First-principles data

Sr2Rh(110) surface (Fm-3m), 10.2 Å thick film
functional: SCAN+rVV10
remark: doubtful: it includes the strain energy of another functional's geometry
surface energy γ: 0.71 J/m2

LaBiO2Te (I4mm), neutral Bi-on-La antisite, 25-atom cell
functional: HSE06
average outward movement of the atoms coordinating the defect site: -0.050 Å
largest displacement of a host atom: 0.058 Å